DFT results

formula & case & theory & remark & Ru 3d5/2 BE shift from the substrate signal [eV] \\
\hline
bare RuAl (110) substrate & surface Ru atom (bonded to H, 6 Al and 4 Ru, and to C of the adsorbate; 0.1 Å above the adsorbate-free surface's top heavy atom) beside intact adsorbed C2H4, coverage = 1.00/nm2 & RPBE ΔSCF on r2SCAN+rVV10 geometries & its lab check passed, but had no case like this & 0.03 \\